Crystal  Theory  Remark  Density d [g/cm^3]
amorphous Al55Hf40Sr5 oxide  r2SCAN+rVV10  a learned potential made the glass  6.17